compound & system & functional & lattice constant a [Å] & lattice constant c [Å] & mean distance from the doped site to its 4 nearest neighbours [Å] & change in volume per atom [%] \\
\hline
kesterite-type Cu2ZnSnS4 & Te atom occupying a S lattice site (Te(S)), 1 in 16 & r²SCAN & 5.462 & 10.90 & 2.595 & 2.489 \\